Calculated properties

SCAN+rVV10 gives the (10-10) surface of MnSe [P63mc] (7.2 Å film) (remark: not the ground state; doubtful: it includes the strain energy of another functional's geometry) a surface energy per unit area of 0.51 J/m².